Simulation summary

At the DD-RSH-CAM level, Bi at the Zn position in ordered Mg0.5Zn0.5Se (space group P-4m2, no. 115) (ordered alloy) (remark: a further charge may be stable) shows a most positive thermodynamically stable charge state of 1 e and a lowest thermodynamically stable charge state of -1 e.
According to rev-vdW-DF2, the reaction SiH(CH3)3* → SiH(CH3)2* + CH3* on Ru(0001) precovered with 9.8 O per nm² (1.02 nm² cell) (remark: this method missed its lab check on clean surfaces' barriers; the barrier may be too high, as the path starts above the reactants' lowest state; the layer rearranges into a higher form than its reference, and a lower one may exist; DFT didn't follow the whole path) has a forward activation barrier from the adsorbed reactant of 1.55 eV.
According to rev-vdW-DF2, the band of the bend of CH bonded to two C (mixed with the bend of CH bonded to two C and two Co; the highest in wavenumber of 3 such; one mode per cell) at the reacting site after the step aniline → NHPh* + H* (aniline dissociates at a bond to H) on bare Co(0001) (0.8 nm² cell) (remark: such values missed their lab check in r2SCAN+rVV10; the product may have lower forms) has a harmonic frequency of 954 cm⁻¹.
At the harmonic transition-state theory on optB88-vdW//rev-vdW-DF2 level, SiHCl3(a) → SiHCl2(a) + Cl(a) on Si-terminated TaSi2(10-12) predosed to a coverage of 15.7 F atoms/nm² (1.53 nm² surface supercell) (remark: the same calculation in rev-vdW-DF2 missed its lab check on clean surfaces' barriers; the layer has a lower arrangement that the search missed; the surface itself rearranges; counts from the reactant's rearranged layer; the top may be too high, as its layer is in a higher form than the reactant's; the search may have missed a lower arrangement of the layer; may include a further rebuilding of the surface; further bonds break past the saddle) shows a log10 of the reactive sticking coefficient at 300 °C, neglecting site blocking by the layer of -21.8.
At the LAK with a full core hole on r2SCAN geometries level, an O atom (neighbours Ga at 1.83 Å (which has 4 O), Zn at 1.85 Å (3 O), Zn at 2.01 Å (4 O); 2.59 Å from the defect) at an O vacancy (charge 0; the missing O was bonded to 2 Ga and 1 Zn; nearest metals Ga at 1.5 Å, Ga at 1.6 Å, Zn at 2.4 Å, Ga at 3.3 Å and Zn at 3.5 Å) in amorphous In-Ga-Zn oxide (In:Ga:Zn = 1:3:6) (1 eV broadening, energy scale calibrated to ZnO's measured peak) (remark: such values missed their lab check; a learned potential made the glass) shows an oxygen K-edge photoabsorption onset (defined by σ reaching 0.25 Mb) of 531.83 eV, an O K-edge XAS centroid (528–548 eV) of 538.75 eV, a photon energy of the 1st of 3 absorption maxima at the oxygen K edge of 534.6 eV, an energy position of oxygen K-edge XANES peak 2 of 3 of 537.8 eV and an O K-edge absorption peak energy (3rd of 3 peaks) of 543.6 eV.
According to r²SCAN, a Zn atom (bonded to 4 O; 3.41 Å from the defect) at interstitial H (charge -1; as H on metal; nearest metals In at 1.9 Å, Ga at 1.9 Å, Zn at 2.0 Å, Ga at 3.1 Å and Ga at 3.3 Å) in amorphous multicomponent oxide with In, Ga and Zn cations in a mole ratio of 1:3:2 (remark: such values missed their lab check; a learned potential made the glass; usually not the lowest form at this charge) has a ⁶⁷Zn NMR quadrupolar coupling parameter C_Q of 25.2 MHz and an asymmetry ηQ of the quadrupole coupling tensor of 0.67.
At the HSE06 level, the F–Nb complex (F_{O}–Nb_{Hf}) in monoclinic hafnium oxide (charge 0, spin 1, on the O site with 3 Hf at a mean 2.08 Å, about C1 symmetry, nucleus: Nb with 6 O at 2.09 to 2.27 Å and 1 F at 2.22 Å, part of the defect and with the most spin) (remark: not checked against measurements) shows a ⁹³Nb quadrupolar coupling constant (CQ) of -48.1 MHz and an asymmetry of the EFG tensor of 0.04.
According to RPBE//rev-vdW-DF2, decomposition of adsorbed W(C6H6)2 to adsorbed W(C6H6) and adsorbed C6H6 on the W(110) surface (remark: this method puts whole depositions too far uphill; an adsorbate's ring lies on the surface, and has nearly left its metal) has a surface reaction energy ΔE, each adsorbate in its own cell of -3.40 eV.
At the PBEsol on r2SCAN geometries level, substitutional antimony on an tantalum site in a-Ta4N5 (mean value over the sites sampled) (remark: not checked against measurements; a learned potential made the glass; other atoms move most in some hops; some hops don't start from their lowest state; sites were chosen for an easy hop of the host's atom) shows a migration energy for exchange with a neighbouring Ta vacancy of 0.72 eV.
At the r2SCAN on r2SCAN+rVV10 geometries level, a free-standing (100) film of 6 cation layers cut from polar orthorhombic (Pca21) HfO2 (polar axis c, 1×2 cell, bare, doped with 1 Be for Hf and 1 O vacancy per 51 Å² cell, dopants in the middle layers) (remark: not checked against measurements; the doped film is only metastable; includes a rearrangement of a face) shows a doping energy per Be atom, wurtzite BeO source and m-HfO2 sink of 2.124 eV per Be and a size of the change in the vacuum-level discontinuity caused by doping of 0.16 eV.
According to transition-state theory on rev-vdW-DF2//r2SCAN+rVV10, the reaction CH3* + H* → CH4(g) (recombinative desorption) at facing atoms of two dimer rows (Ge-CH3 and Ge-H) on otherwise bare Ge(001)-(2×1) (surface cell area 2.56 nm²) (remark: r2SCAN+rVV10 missed its lab check on barriers) has a log k (base 10, s⁻¹), 300 °C of -1.7, a log k (base 10, s⁻¹), 400 °C of 0.5 and a log k (base 10, s⁻¹), 500 °C of 2.1.
According to r2SCAN+rVV10//rev-vdW-DF2, the reaction Al(N(CH3)2)* + H* → Al* + HN(CH3)2* on Al/Cu-terminated θ-CuAl2(101) (remark: the same calculation in rev-vdW-DF2 missed its lab check; the saddle is only one stage's, and another may be higher; DFT didn't follow the whole path) has an Ea relative to separately adsorbed reactants of 1.51 eV.
At the r2SCAN ΔSCF on r2SCAN+rVV10 geometries level, a C atom (bonded to 3 H and Al) of intact adsorbed AlMeCl2 on bare Mo(110) (coverage 0.89 per nm²) (remark: not checked against measurements; at best metastable, as a reacted form is lower; a charge-transfer final state, so the main line may lie higher) shows a core-level C 1s binding-energy shift (relative to C bonded to 3 H and Al in gaseous AlMeCl2, after adding the adsorbate-free surface's work function) of -2.40 eV and a final-state (screening) part of the C 1s shift (relative to C bonded to 3 H and Al in gaseous AlMeCl2, after adding the adsorbate-free surface's work function) of -1.98 eV.
At the RPBE//rev-vdW-DF2 level, cleavage of SiH2I2* into SiHI2* and H* on NiSi(111) with Ni/Si termination and 1.9 preadsorbed EtCp per nm² (1.54 nm² surface supercell) (remark: not checked against measurements) shows a surface reaction energy ΔE, each adsorbate in its own cell of -1.35 eV.
According to ωB97M-V//r2SCAN+rVV10, the etch reaction CaO(s) + 2 HCl(g) + pyridine(g) → CaCl2(py)(g) + H2O(g) (py = pyridine) of bulk CaO (space group Fm-3m) (remark: only r2SCAN+rVV10 has a lab check's verdict) has an overall reaction energy, normalised to the number of atoms removed of -0.36 eV.
At the HSE06-D3//r2SCAN+rVV10 level, CoCp2 adsorbed on fluorinated bixbyite Y2O3(111), with 3.1 bridging F per nm² (molecular adsorbate, areal density 0.52 nm⁻²) (remark: not checked against measurements) shows an energy of adsorption, negative when adsorption is favorable of -1.41 eV.
According to HSE06 on r2SCAN geometries, β-Ga2O3 (C2/m) with 8.33% Re occupancy of the Ga sublattice (N_Re = 3.2×10²¹ cm⁻³) (uncharged dopants in a regular array, each next to 6 oxygen atoms, r2SCAN lattice as before doping, SOC ignored) (remark: not checked against measurements) has a zone-folding-corrected conduction-band group velocity relative to the undoped band's, at the Fermi level that one electron per dopant would give of 0.87, a spectral weight retained by the unfolded CB at the energy that one electron per dopant would fill it to of 72 %, a Re character of the conduction band at the Fermi level corresponding to one electron per dopant of 14 % and a wavefunction weight of the undoped conduction band on the replaced atom, at the nominal Fermi level for one electron per impurity atom of 4.1 %.
According to TASK, a Si-site vacancy close to the interface of a Hf0.5Zr0.5O2/SiO2 bilayer on Si(001) (SiO2/Si(001) interface 1 at the upper face of the Si, 7.2 Å deep in Si, site with Si coordination number 4) (remark: one site in one model; a nearby site is lower; a lower state of another sort isn't counted; the same calculation in HSE06 missed its lab check) has an E(+1/0) − EV, with EV of Si of 0.02 eV.
At the r²SCAN level, silicon carbide (space group F-43m, no. 216) (under [110] uniaxial compressive stress) shows a relative volume change at 0.8% compressive strain of -0.6 %, a relative volume change at 2% compressive strain of -1.5 %, a relative volume change at 4% compressive strain of -3.0 %, a relative volume change at 6% compressive strain of -4.5 %, a relative volume change at 8% compressive strain of -6.1 % and a relative volume change at 10% compressive strain of -7.8 %.
At the r²SCAN level, the vacancy–H complex (V_{As}–H_{i}) in cubic aluminum arsenide (charge state 0) (remark: the vacancy's electrons may be shared out unevenly) shows a q_Bader(As) averaged over 3 atoms 4.5 Å from the defect center of -1.99 e and a q_Bader(Al) averaged over 2 atoms 5.4 Å from the defect center of 1.99 e.
At the RPBE ΔSCF on r2SCAN+rVV10 geometries level, an O atom (bonded to 3 Ir of the surface) of the adsorbed product of the step OH* → O* + H* (earlier: OH is adsorbed alone) on pristine iridium (111) substrate (surface coverage 0.98 nm⁻²) (remark: not checked against measurements; the product may have lower forms) shows a XPS chemical shift of O 1s vs. O bonded to 2 H in H2O(g) (adsorbate-free surface work function added) of -4.27 eV.
At the LAK ΔSCF on r2SCAN geometries level, an O atom (neighbours Ga at 1.85 Å (which has 4 O), Zn at 2.06 Å (4 O), Zn at 2.13 Å (4 O), In at 2.17 Å (6 O); 2.68 Å from the defect) at an O vacancy with one H 2.2 Å away (charge -1; as H on metal; the missing O was bonded to 1 Ga and 2 Zn; the metals nearest to the vacant site are In at 1.6 Å, In at 1.8 Å, Ga at 2.5 Å, Zn at 2.6 Å and Zn at 3.2 Å) in amorphous multicomponent oxide with In, Ga and Zn cations in a mole ratio of 2:1:3 (remark: not checked against measurements; a learned potential made the glass; the structure isn't a minimum in HSE06; metals trap two of the electrons, and in HSE06 such forms are almost never as stable as charge +1; includes a lasting rearrangement of the glass; without the cell's charged background, about 0.2 eV higher per unit of positive charge) shows a ΔBE(O 1s) relative to the O mean in the defect-free film of 0.35 eV.
According to binary-encounter-Bethe (BEB) theory on G0W0 levels//ωB97X-D3(BJ), gaseous Sn(OtBu)3 (name: tris(tert-butoxo)tin) (remark: not checked against measurements) has a total electron-impact ionization cross section at 70 eV of 44.8 Å², a total electron-impact ionization cross section at 100 eV of 43.7 Å², a total electron-impact ionization cross section at 200 eV of 34.7 Å², a total electron-impact ionization cross section at 500 eV of 20.4 Å² and a total electron-impact ionization cross section at 1000 eV of 12.3 Å².
At the PW6B95-D3(BJ)//ωB97X-D3(BJ) level, the gas-phase reaction ReF6 + N2H4 → Re(NH2NH)F5 + HF (remark: the same calculation in ωB97M-V missed its lab check on transition metals' reaction enthalpies; spin-contaminated; strong spin-orbit coupling is left out) shows a ΔH_rxn at 298 K of -95.6 kJ/mol.